Simulation summary

At the PBEsol level, a (010)-oriented Ag1 Au3 surface in C2/m (8.6 Å thick) shows an average nearest-neighbour interatomic distance of 2.795 Å, an extent of the slab's atomic coordinates along the surface normal of 7.106 Å and a min. internuclear distance of 2.770 Å.